gaseous MoCl(CO)5⁻, singlet, anion of: pentacarbonylchloromolybdenum by ωB97X-D3(BJ) => largest C-Mo-Cl angle 180 degrees
gaseous MoCl(CO)3⁺, triplet, cation of: tricarbonylchloromolybdenum by ωB97X-D3(BJ) => largest C-Mo-Cl angle 160 degrees